With transition-state theory on HSE06-D3(BJ)//r²SCAN+rVV10 (no better than guessing on published processes), we obtain for the initial uptake of Si2H6 with no inhibitor on bare Si(100), with buckled dimers (p(2×2)) versus methylated amorphous SiO2 (a model of SiOCH), with 2.8 Si-CH3 and 1.4 OH per nm² (precursor at 10 Pa) (remark: r2SCAN+rVV10 missed its lab check on sticking probabilities; first steps on ideal surfaces, not a film's selectivity; one patch of a glass that a learned potential made; the slab may have a lower form; this approach missed its lab check on selectivity) a log10 of the uptake rate on bare Si over that on SiOCH (400 °C) of 11.5.